Calculated properties

In2MgPb (space group P63/mmc); PW91 (remark: doubtful: the k-mesh, or the interpolation on it, may be too coarse); density of states N(E) averaged over approximately EF ± 0.2 eV 0.405 states/eV per atom
S8 Sn2 Ti1 Zr1, freestanding sheet, biaxial in-plane strain ε = +2%; DFT-PBE (remark: doubtful: the gap is so narrow that the bands may be inverted); effective mass of electrons 0.50 m₀
SiGeO4 (space group Cmmm); DFT-HSE06; calculated Eg 5.0 eV
Sr2LaMn3O7 (space group Pmmm); PBE+U; formation enthalpy -2.7 eV per atom
Al1 C2 Si1 Ti4 (space group #6), P = 5 GPa; DFT-PBE; density of states N(E) averaged over approximately EF ± 0.2 eV 0.419 states/eV per atom
Al2 As3 In1 (space group #8); DFT-PBEsol; mass per unit volume 4.442 g/cm3; mean NN distance 2.484 Å; a 15.24 Å; cell length b 4.100 Å; cell parameter along the c axis 9.788 Å; β (conventional cell) 105.8 degrees
Sr3ZrTi2O9 (space group P-3m1); DFT-PBEsol; effective mass of electrons 0.58 m₀
Mo1 O9 W2 (space group #65); DFT-PBE (remark: doubtful: it includes the strain energy of another functional's geometry); formation enthalpy -2.0 eV per atom
Ge1 Hf1 N8 Si3 Sn1 (space group #6); DFT-PBE (remark: doubtful); directional harmonic mean hole mass ⟨1/mh*⟩⁻¹ 1.636 m₀
Ba3 Nb2 O9 Zr1 (space group #123); MACE-MPA-0 (machine-learned potential); volume per atom 15 Å³ per atom
IrCu3 (space group I4/mmm); DFT-PBE; volume per atom 13 Å³ per atom
Co1 Ni1 Pt2 (space group #119); WC; calculated Eg 0.0 eV
C5 Si3 W2 (space group #119); PET-OMAD-S (machine-learned potential); volume per atom 11 Å³ per atom
Fe1 Nb1 Se4 (space group #187); rev-vdW-DF2; density of states N(E) averaged over approximately EF ± 0.2 eV 0.726 states/eV per atom; spin polarization near EF -15.54 %; largest local magnetic moment (spin contribution) 1.576 Bohr magnetons
Cu3 Ir3 V2 (space group #115); WC; density of states N(E) averaged over approximately EF ± 0.2 eV 0.923 states/eV per atom; spin polarization near EF 34.62 %; largest local magnetic moment (spin contribution) 0.793 Bohr magnetons
IrPtS2Te2 (space group Cm), -0.75% biaxial strain in the (001) plane; DFT (LDA); volume per atom 20 Å³ per atom